Simulation summary

Task: estimate the r²SCAN result for orthorhombic KFeOS in Cmcm, No. 63.
Answer: magnetic moment per atom 0.00 μB per atom

Task: estimate the HSE06 result for trigonal Be2Si8C9 in P3m1, No. 156.
Answer: calculated bandgap 0.27 eV

Q: What does r²SCAN+rVV10 give for rhombohedral Ag4Sn in R-3m, No. 166?
A: The density ρ is 10.05 g/cm3, the crystal binding energy relative to isolated atoms is 3.20 eV/atom and the N(EF) is 0.236 per eV per atom.
When Ag4Sn (Mg type (hP2), P63/mmc) is measured, the density is 10 g/cm³.

Q: What does r²SCAN give for monoclinic SmS2 in C2/m, No. 12?
A: The density ρ is 4.88 g/cm3 and the energy above the lowest-energy combination of other phases is 22 meV per atom.
In the lab, SmS2 (cubic) shows a density of 5.66 g/cm³.

Task: estimate the PBEsol result for trigonal Sc4CON2 in P-3m1, No. 164.
Answer: atomic volume 11.4 Å³ per atom

Task: estimate the r²SCAN result for half-Heusler LuNiBi in F-43m, No. 216.
Answer: bulk modulus 93 GPa

Q: What does LDA give for tetragonal LiSrAl3 in I-4m2, No. 119?
A: The atomic volume is 21.4 Å³ per atom.

Task: estimate the r²SCAN+rVV10 result for the (0001) surface of Li2Sr5Ca10Si4S18 in P3m1.
Answer: surface energy 0.50 J m-2